Simulation summary

Calculations on the B_Mg defect in MgO (#225) (charge +1, C3v symmetry) with HSE06 at r2SCAN's lattice yield a ⟨d(B–O)⟩ over 3 O neighbors of the defect B of 1.402 Å.